Calculated properties

migration of Ru atoms through the bulk rhodium lattice; GGA-PBEsol (remark: the same calculation in r2SCAN missed its lab check); energy of substitutional Ru above the most favourable Ru configuration there 0.00 eV